Within DFT (LDA), the (100) orthorhombic Mo1 N2 W1 surface in Imm2, #44 (film 8.6 angstroms in thickness) is found to have a density of states within about 0.2 eV of the Fermi level of 0.599 states/eV per atom. A (001) film of Lu1 N1 (about 10 Å thick, with titanium in place of the outermost lutetium) was studied in DFT-PBEsol, where its density of states within about 0.2 eV of the Fermi level equals 0.308 states/eV per atom. the (110) tetragonal Al2 Ir1 Rh1 surface in P4/mmm, #123 (film 4.2 angstroms in thickness) was studied in DFT (LDA), where its density of states within about 0.2 eV of the Fermi level equals 0.652 states/eV per atom. Within rev-vdW-DF2, HfSnSe2Te2 in Pm is found to have a density of states within about 0.2 eV of the Fermi level of 0.275 states/eV per atom. rhombohedral C3 Ge2 Si4 Sn1 in R3m, #160 was studied in DFT (r2SCAN), where its density of states within about 0.2 eV of the Fermi level equals 0.108 states/eV per atom. Within DFT (LDA), the (101) surface of CoNiSi4 in P4/mmm (6.2 Å film) (remark: doubtful) is found to have a density of states within about 0.2 eV of the Fermi level of 0.239 states/eV per atom. Within PBE+D3, the (111) surface of Al3Ag in Pm-3m (9.3 Å film) is found to have a density of states within about 0.2 eV of the Fermi level of 0.358 states/eV per atom. the (10$\bar{1}$0) rhombohedral C1 N1 Zr2 surface in R$\bar{3}$m, #166 (film 3.8 angstroms in thickness) was studied in DFT-PBE, where its density of states within about 0.2 eV of the Fermi level equals 0.367 states/eV per atom. Within DFT (LDA), tetragonal Co1 Fe2 Ni1 in P4/mmm, #123 is found to have a density of states within about 0.2 eV of the Fermi level of 1.599 states/eV per atom, a mean Fermi velocity of 2.109 10⁵ m/s, a spin polarisation near the Fermi level of 36.51 %, a shear modulus (Hill average) of 120.8 GPa, a Young's modulus (Hill average) of 306.7 GPa and an elastic constant C11 of 421.6 GPa. the (110) B2 RuTi surface in Pm$\bar{3}$m, #221 (film 8.7 angstroms in thickness) was studied in r²SCAN+rVV10, where its density of states within about 0.2 eV of the Fermi level equals 0.650 states/eV per atom. Within DFT (r2SCAN), the (11-20) surface of HfNbC2 in P-6m2 (9.6 Å film) is found to have a density of states within about 0.2 eV of the Fermi level of 0.604 states/eV per atom. the (010) orthorhombic Pd1 Si2 Ti1 surface in Pmc2$_{1}$, #26 (film 14.3 angstroms in thickness) was studied in DFT (LDA), where its density of states within about 0.2 eV of the Fermi level equals 0.600 states/eV per atom.